First-principles data

Li2Ag2SeTe (space group P-6m2); AM05 (remark: doubtful: it includes the strain energy of another functional's geometry); E_f -0.47 eV/atom